crystal; space group; theory; result
FeCo₂Sn₃; Pmma; r2SCAN; "elongation of the equilibrium shape 1.02; flatness of the equilibrium shape 1.118; mean surface energy of the equilibrium shape 1.06 J/m²; formation energy of a 5 nm particle 0.215 eV per atom; sphericity of the equilibrium shape 0.94"
Ca₄Sb₃; I-43d; r²SCAN+rVV10; "shear modulus 21 GPa; Young's modulus 55 GPa"